First-principles data

| compound | space group | case | theory | remark | ΔE_f [eV] |
|---|---|---|---|---|---|
| monoclinic In₂AlP₃ | No. 4 | V_{P}× center (next to 3 Al and 1 In), 24-atom supercell, elemental reference states | DFT-PBEsol | - | 3.43 |
| monoclinic RbEuS₂O₈ | No. 15 | V_{S}× center, 48-atom supercell, elemental reference states | DFT-r2SCAN | - | 10.17 |
| tetragonal LiMnSb | No. 129 | V_{Sb}× center, 24-atom supercell, elemental reference states | AM05 | doubtful: it includes the strain energy of another functional's geometry | 3.56 |
| hexagonal Nb₄InC₂O | No. 187 | V_{In}× center, 32-atom supercell, elemental reference states | PET-OMat-S (machine-learned potential) | - | 1.98 |
| rhombohedral ordered In₀.₅Al₂.₅N₂As | No. 146 | V_{As}× center (next to 4 Al), 48-atom supercell, elemental reference states | DFT-HSE06 | doubtful: it includes the strain energy of another functional's geometry | 3.45 |
| monoclinic KAgCdS₂ | No. 13 | Ag_{Cd}× center, 30-atom supercell, elemental reference states | DFT-r2SCAN | - | 1.77 |
| LiLuTe2 | P-3m1 | neutral H interstitial, 36-atom cell, from the pure elements | SCAN+rVV10 | doubtful: it includes the strain energy of another functional's geometry | 1.42 |
| trigonal Mn₂GeI₆ | No. 162 | Cuᵢ× center, 27-atom supercell, elemental reference states | MACE-MPA-0 (machine-learned potential) | not the ground state; doubtful: it includes the strain energy of another functional's geometry | 1.46 |
| tetragonal Ba₅Bi₂O₂ | No. 123 | V_{Bi}× center (8-fold site), 36-atom supercell, elemental reference states | AM05 | doubtful: it includes the strain energy of another functional's geometry | 2.96 |
| PtNi3Al4 | I4/mmm | neutral Pt vacancy, 32-atom cell, from the pure elements | PET-OMAD-S (machine-learned potential) | - | 2.00 |
| Al5N4P | I-4m2 | neutral Al vacancy (site 3 of 3), 50-atom cell, from the pure elements | DFT-HSE06 | doubtful: it includes the strain energy of another functional's geometry | 6.36 |
| AgSeO₃ | - | V_{O}× center (3-fold site) in a sheet, 20-atom supercell, elemental reference states | DFT-r2SCAN | - | -0.41 |
| monoclinic Y₃Ir₂Ga₉ | No. 12 | Y_{Ir}× center, 28-atom supercell, elemental reference states | DFT-HSE06 | doubtful: it includes the strain energy of another functional's geometry | 2.67 |
| tetragonal IrPt | No. 129 | V_{Pt}× center, 32-atom cell, Pt-rich growth conditions | DFT-r2SCAN | - | 1.16 |
| tetragonal TaNb₂Mo₅ | No. 139 | V_{Mo}× center (next to 2 Mo, 4 Nb and 2 Ta), 32-atom supercell, elemental reference states | vdW-DF2 | doubtful: it includes the strain energy of another functional's geometry | 2.27 |
| W3GaAl3Ge2 | C2 | neutral C interstitial, 27-atom cell, from the pure elements | DFT-PBEsol | - | 2.18 |
| tetragonal ordered Ga₀.₅Al₀.₅Sb | No. 115 | V_{Sb}× center (next to 2 Al and 2 Ga), 48-atom supercell, elemental reference states | vdW-DF-cx | doubtful: it includes the strain energy of another functional's geometry | 3.00 |
| CrB-type NiB | - | V_{B}× center, 24-atom cell, B-rich growth conditions | DFT-r2SCAN | - | 0.19 |
| trigonal Ta₂W₂Mo₃P₇ | No. 156 | W_{Mo}× center (site 2 of 3), 56-atom supercell, elemental reference states | DFT-PBEsol | - | 0.51 |
| monoclinic ordered In₀.₈₇₅Al₀.₁₂₅As₀.₆₂₅Sb₀.₃₇₅ | No. 6 | Inᵢ× center, 32-atom supercell, elemental reference states | SCAN+rVV10 | doubtful: it includes the strain energy of another functional's geometry | 2.22 |
| hexagonal Nb₂RhAl₃ | No. 194 | V_{Rh}× center, 36-atom supercell, elemental reference states | DFT-r2SCAN | - | 3.26 |
| monoclinic Ir₂Co₅Ni₃ | No. 8 | V_{Ir}× center (next to 4 Co, 3 Ir and 5 Ni), 30-atom supercell, elemental reference states | DFT-r2SCAN | - | 1.60 |
| triclinic ordered In₀.₁₂₅Ga₀.₆₂₅Al₀.₂₅Sb | No. 1 | V_{Al}× center (site 1 of 2), 32-atom supercell, elemental reference states | DFT-HSE06 | doubtful: it includes the strain energy of another functional's geometry | 2.82 |
| TaNbAs2 | Imm2 | neutral Ta-on-Nb antisite, under -2.4% of biaxial strain in the (001) plane ({001} on the underlying tetragonal axes), 36-atom cell, from the pure elements | DFT-PBEsol | - | 0.30 |
| orthorhombic Ga₄NPAs₂ | No. 38 | As_{Ga}× center (next to 2 As and 2 P), 32-atom supercell, elemental reference states | SevenNet-0 (machine-learned potential) | - | 1.08 |
| monoclinic TiSi₇C₈ | No. 8 | V_{Si}× center (site 2 of 7), 32-atom supercell, elemental reference states | vdW-DF-cx | doubtful: it includes the strain energy of another functional's geometry | 5.75 |
| Sc4RuCo | I422 | neutral Co vacancy, 24-atom cell, from the pure elements | r2SCAN+rVV10 | - | 1.17 |
| InGa5AsSb5 | P3m1 | neutral Sb-on-Ga antisite (site 5 of 5), 36-atom cell, from the pure elements | DFT (LDA) | doubtful: it includes the strain energy of another functional's geometry | 1.57 |
| cubic WCr₃ | No. 225 | W_{Cr}× center (next to 8 Cr), 32-atom cell, W-rich growth conditions | DFT-PBEsol | doubtful | 0.17 |
| tetragonal PbSn₄S₅ | No. 79 | S_{Sn}× center, 30-atom supercell, elemental reference states | PET-MAD-S 1.6 (machine-learned potential) | - | 0.79 |
| tetragonal Sr₂IrCu₃Ga₄ | No. 115 | Gaᵢ× center, 30-atom supercell, elemental reference states | BEEF-vdW | doubtful: it includes the strain energy of another functional's geometry | 1.83 |
| tetragonal LaPd₆In | No. 123 | V_{Pd}× center (next to 2 In, 2 La and 8 Pd), 32-atom supercell, elemental reference states | SCAN+rVV10 | doubtful: it includes the strain energy of another functional's geometry | 1.29 |